Calculated properties

diamond-cubic germanium in Fd-3m, no. 227, V_Ge–F_i complex, net spin 0 μB at charge +1 and 1 μB at charge 0
functional: HISS
remark: such values missed their lab check
Eem^vert (e⁻ capture, initial q = +1): 0.72 eV
vertical excitation energy from the VBM to the defect level, initial charge state +1: 0.34 eV

oxidation of the Si-Si bond in the silicon cluster model Si(OH)3-SiH3 by H2O2 in aqueous solution, 6 further explicit waters, etchant at 1 mol/L, multistep oxidation
functional: LC-ωPBE-D3(BJ)/SMD//B3LYP-D4
remark: this method missed its lab check
Gibbs free energy of activation ΔG‡ at 25 °C for the greatest climb from the reactants or any previously reached minimum: 115.2 kJ/mol
log₁₀(k_TST/s⁻¹) per bond (25 °C, [etchant] = 1 M): -7.4

bcc Mo Σ7(321)[-111] symmetric tilt GB with H solute, 1.08 solute atoms per nm²
functional: r²SCAN
remark: this method missed its lab check
segregation energy at the most favorable segregation site, referenced to the lowest-energy bulk Mo site (negative means segregation is favorable): -0.81 eV

alpha-quartz silica in P3221, no. 154, Mg_Si–H_i complex, net spin 1 μB at charge -2 and 0 μB at charge -3
functional: HSE
remark: one charge is never the lowest (negative U); the pair isn't bound at some charges; an unsure charge correction; such energies were too low in their lab check
vertical photoionization energy for electron emission from charge state -3: 4.61 eV
vertical transition energy for radiative hole capture, initial charge state -3: 3.21 eV

hydroxyl-covered (0001) face of alpha-Al2O3 with 15.3 bridged OH groups/nm², band of the C-H stretch of CH bonded to two C and Hf (the higher in wavenumber of 2 such; 4 modes per cell) at the reacting site after the step O-H* + Hf(MeCp)2Me(OMe) → O-Hf(MeCp)2(OMe)* + CH4, 1.4 nm² cell
functional: r²SCAN+rVV10
remark: such values missed their lab check in r2SCAN+rVV10; the product may have lower forms
lower end of the band's harmonic frequency range: 3192 cm⁻¹
harmonic vibrational frequency of the band's highest mode: 3252 cm⁻¹
ω_harm for an E-field along the surface normal: 3229 cm⁻¹
harmonic vibrational wavenumber for polarisation in the surface plane: 3220 cm⁻¹

Si dangling bond (backed by three Si) near the interface of HfO2/SiO2 on Si(001) (model 2), 0.6 Å into the Si from interface 1, the upper (001) face of Si against SiO2, total charge 0, reaction: Si• + H2 → Si-H + H
functional: HSE
remark: one path at one site in one model; this method missed its lab check
forward activation energy: 1.14 eV

monoclinic zirconia in P21/c, no. 14, point defect Ir_Zr, in its lowest form at each charge
functional: r²SCAN
remark: not checked against measurements
lowest eigenvalue of the elastic dipole tensor in charge state -1, with the Fermi level at the VBM (positive for lattice expansion): -7.2 eV
P2 (principal elastic dipole components ordered P1 ≤ P2 ≤ P3, positive = expansive), q = -1, EF = E_VBM: 0.8 eV
largest eigenvalue of the defect force-dipole tensor at charge -1, with the Fermi level at the valence band edge (positive when the defect expands the lattice): 6.1 eV

GaBr⁺ formation from gas-phase GaClBr (e⁻ + GaClBr → GaBr⁺ + Cl + 2e⁻)
functional: PBE0-D3(BJ)//ωB97X-D3(BJ)
remark: not checked against measurements
thermochemical threshold at 0 K: 11.68 eV

third transition state in the aqueous cleavage of the Si-N bond of SiH2(NH2)-NHSiH3 (a cluster model of hydrogen-rich nitride or polysilazane) by water, 3 further explicit waters, in pure water, associative path; at this point: H transfer
functional: ωB97M-V/SMD//B3LYP-D4
Wiberg bond index of the Si–N bond to the leaving group: 0.36
IAO atomic charge at the Si centre: 1.27 e
IAO atomic charge on the departing N atom: -0.94 e

a-InGaZnO (In:Ga:Zn = 1:4:1), O atom (bonded to 4 Ga; 3.40 Å from the defect) at an O vacancy holding one H (charge +1; as H on metal; the missing O was bonded to 3 Ga; nearest metals Ga at 1.8 Å, Ga at 2.3 Å, Ga at 2.8 Å, Ga at 3.0 Å and Ga at 3.1 Å)
functional: r²SCAN
remark: not checked against measurements; a learned potential made the glass; without the cell's charged background, about 0.2 eV higher per unit of positive charge; with the core hole its sign may differ
initial-state O 1s binding energy relative to the average for oxygen in the defect-free film: -0.35 eV
initial-state O 1s core-level binding energy shift relative to the same atom in the defect-free structure: -0.01 eV

gaseous Mo(SiCl3)Cl3
functional: r²SCAN-D4//ωB97X-D3(BJ)
remark: the singlet is spin-contaminated, so the true gap may be twice this
singlet–triplet energy difference (singlet minus triplet): 36.9 kJ/mol

gaseous ZrFCl2, name: dichlorofluorozirconium
functional: binary-encounter-Bethe (BEB) theory on Hartree-Fock orbitals with an ωB97M-V threshold
remark: not checked against measurements; Hartree-Fock's electronic state may differ from DFT's
peak total electron-impact ionisation cross-section: 10.8 Å²
electron energy at which the ionization cross section peaks: 77 eV

tantalum triselenide (TaSe3) in P21/m, no. 11, r2SCAN structure, axes b < a < c
functional: PBEsol + Boltzmann transport with a constant relaxation time
remark: the same calculation in r2SCAN missed its lab check on Hall coefficients for a constant mean free path; without dispersion, so weakly bound layers or chains may lie too far apart; the mean Hall coefficient's sign depends on the scattering that is assumed; so anisotropic that a polycrystal's value can lie far from the mean
ordinary Hall coefficient R0 in the weak-field limit at 295 K, averaged over directions (negative for electron-like carriers): 24.6 ×10⁻¹⁰ m³/C

ruthenium (Ru) in P63/mmc, no. 194, tantalum on the ruthenium sublattice at the γus configuration for (0001) slip by 1/3[1-100]
functional: r²SCAN
remark: not checked against measurements
ΔE_seg (site adjacent to the fault plane, nearest position, negative = segregation favored): -0.361 eV
Δγ per 1% of sites (dilute random solution estimate): -18.3 mJ/m²

amorphous form of InGaZnO4, O atom (bonded to 3 In and 1 Zn; 2.39 Å from the defect) at interstitial H (charge -1; as H on metal; nearest metals Ga at 1.6 Å, In at 2.5 Å, In at 2.8 Å, In at 3.1 Å and Ga at 3.2 Å)
functional: LAK on r²SCAN geometries
remark: such values missed their lab check; a learned potential made the glass; usually not the lowest form at this charge
¹⁷O quadrupolar coupling constant C_Q: -2.48 MHz

Si in Fd-3m, interstitial C at the Frank partial of interstitial type, Burgers vector 1/3⟨111⟩, line along ⟨110⟩, fault plane (111), core structure: 5/7 ring, with every atom fourfold, one defect per 15.4 Å of line
functional: HSE06 on r²SCAN geometries
remark: not checked against measurements
most stable charge state at the dislocation core with the Fermi level at mid-gap: 0.00 e
equilibrium charge state q in the bulk for EF = E_VBM + Eg/2: 0.00 e
charge transition level ε(+1/0) in the bulk, relative to the VBM: 0.32 eV
charge transition level ε(0/-1) in the bulk, relative to the VBM: 1.02 eV

BaTiO3 perovskite, (111) film clamped to the lattice of SrRuO3, space group R3m
functional: r²SCAN+rVV10
remark: not checked against measurements
effective coordination number (ECoN) of Ti: 5.5
maximum Ti displacement from the ideal position: 0.14 Å
maximum O displacement from the ideal position: 0.01 Å

monoclinic hafnium(IV) oxide, Tc substitutional on Hf, overall spin moment 0 μB when the defect charge is +3, 1 μB when it is +2
functional: DD-r²SCAN
remark: the host also self-traps holes; such barriers missed their lab check, and real ones can be far lower
hole capture barrier Eb (classical, CCD, initial charge state q = +2): 0.01 eV
Marcus activation energy for hole capture by the defect in charge state +2: 0.01 eV

a-Si3N4 with 4.3 NH2/nm² and 4.3 NH/nm², B atom (bonded to 3 F, and to N of the surface) of intact adsorbed BF3, coverage 0.86 per nm²
functional: r²SCAN ΔSCF on r²SCAN+rVV10 geometries
remark: not checked against measurements; one small patch, and a learned potential made the glass; the surface is metastable, as it has a lower form
B 1s CLS relative to B coordinated to 3 F in an isolated BF3 molecule: -4.95 eV
initial-state contribution to the B 1s core-level shift relative to B bonded to 3 F in gas-phase BF3: -2.49 eV
B 1s final-state shift (screening part only) vs. B bonded to 3 F in BF3(g): -2.46 eV

native copper oxide modeled as Cu2O(100) with 5.6 bridging OH nm⁻², reaction O-H* + HfCp(OMe)3 → O-Hf(C5H5)(OMe)2* + MeOH (HfCp(OMe)3 = (cyclopentadienyl)trimethoxohafnium), 1.43 nm² cell
functional: HSE06-D3(BJ)//r²SCAN+rVV10
remark: not checked against measurements
adsorbed-product state energy with respect to the isolated reactants: -1.61 eV
overall energy change of reaction from isolated reactants to isolated products: -1.18 eV
energy of desorption of the volatile product: 0.44 eV

zinc-blende indium phosphide in F-43m, no. 216, point defect P_i, charge +2, spin 1/2, about C3v symmetry, nucleus: P with 4 In at 2.50 to 2.57 Å, 4.93 Å from the atom with the most spin, mean of 3 alike
functional: r²SCAN on HSE06 geometries
remark: this charge is never the stable one; the isotropic part lacks core polarization
isotropic hfcc a(³¹P): 22.5 MHz
axial hyperfine parameter b of phosphorus-31 (with A∥ = a + 2b): 3.70 MHz

gaseous SnPhCl3, name: trichloro(phenyl)tin
functional: binary-encounter-Bethe (BEB) theory on Hartree-Fock orbitals with an ωB97M-V threshold
remark: not checked against measurements
total cross section for ionization by electron impact at 10 eV: 0.0305 Å²
total cross section for ionization by electron impact at 12 eV: 0.626 Å²
total cross section for ionization by electron impact at 15 eV: 2.92 Å²
total cross section for ionization by electron impact at 20 eV: 8.30 Å²
total cross section for ionization by electron impact at 30 eV: 16.0 Å²
total cross section for ionization by electron impact at 50 eV: 22.4 Å²

removal of SH from gaseous In(SH)3 to leave In(SH)2
functional: PBE0-D3(BJ)//ωB97X-D3(BJ)
remark: not checked against measurements
bond dissociation energy (BDE) at 0 K: 3.00 eV

dissociation of adsorbed cyclo[CH2CH2CH2CH2CH2CH2] into cyclo[CH2CH2CH2CH2CH2CH]* and H* on Rh(211)
functional: RPBE//rev-vdW-DF2
apparent activation barrier, referenced to the gas-phase reactant: 0.85 eV

rutile germanium dioxide, N_O–V_O complex, charge +1, atom: N with 3 Ge at 1.79 to 1.93 Å, part of the defect
functional: PBEsol ΔSCF on r²SCAN geometries
remark: such values missed their lab check
ΔEB(N 1s) relative to N_O (q = -1): 1.44 eV

amorphous gallium-zinc oxide (2:1 Ga:Zn), O atom (bonded to 2 Ga and 1 Zn; 2.63 Å from the defect) at an O vacancy holding one H (charge -1; as H on metal; the missing O was bonded to 3 Ga; nearest metals Ga at 1.8 Å, Ga at 2.4 Å, Ga at 2.5 Å, Ga at 2.6 Å and Zn at 3.0 Å)
functional: r²SCAN
remark: not checked against measurements; a learned potential made the glass; metals trap two of the electrons, and in HSE06 such forms are almost never as stable as charge +1; without the cell's charged background, about 0.2 eV higher per unit of positive charge; with the core hole its sign may differ
initial-state O 1s binding energy relative to the average for oxygen in the defect-free film: -1.14 eV
initial-state O 1s core-level binding energy shift relative to the same atom in the defect-free structure: -0.20 eV

niobium disilicide (NbSi2) in P6422, no. 181, (10-10) facet, outer planes as cut: Si2/Si/Nb2/Si at depths of 0.0/0.7/1.4/2.2 Å
functional: rev-vdW-DF2
remark: not checked against measurements
work function φ: 4.57 eV
measured: NbSi2 (P6222): work function 4.2 eV

zinc-blende gallium arsenide, V_Ga–H_i complex, charge -1, spin 1/2, about Cs symmetry, nucleus: Ga with 4 As at 2.46 to 2.49 Å, 2.47 Å from the atom with the most spin, mean of 2 alike
functional: PBEsol on HSE06 geometries
remark: probably depends on the cell's size; the isotropic part lacks core polarization
⁶⁹Ga isotropic hyperfine coupling: 23.5 MHz
Ga-69 dipolar hyperfine constant A_dip (A∥ = A_iso + 2A_dip): 7.34 MHz

clean (001) surface of C54-type TiSi2, MoF6 adsorbed, 1.57 nm² cell
functional: optB88-vdW//r²SCAN+rVV10
remark: not checked against measurements; a lower, reacted state exists; includes a rearrangement of the surface; the adsorbed molecule has a nearly broken bond; the slab has a lower form
energy change on adsorption of the intact molecule (negative if bound): -4.14 eV

an isolated pair of neutral N and Cs atoms, lowest electronic state found, relative to the separate atoms
functional: scalar-relativistic r²SCAN
remark: not checked against measurements
interatomic potential energy U(r) at r = 1.1 Å: 41.93 eV
interatomic potential energy U(r) at r = 1.2 Å: 25.03 eV
interatomic potential energy U(r) at r = 1.3 Å: 14.68 eV
interatomic potential energy U(r) at r = 1.4 Å: 8.428 eV
interatomic potential energy U(r) at r = 1.5 Å: 4.704 eV
interatomic potential energy U(r) at r = 1.6 Å: 2.532 eV

zirconium carbide (ZrC) in Fm-3m, no. 225, 1/2[1-10](110) slip
functional: r²SCAN
slip vector magnitude: 3.332 Å

gaseous TaBr⁻, quartet, anion of: tantalum monobromide
functional: ωB97X-D3(BJ)
Ta Hirshfeld charge: -0.55 e
Br Hirshfeld charge: -0.45 e
Hirshfeld spin population on the Ta atom: 2.90
Hirshfeld spin population on the Br atom: 0.10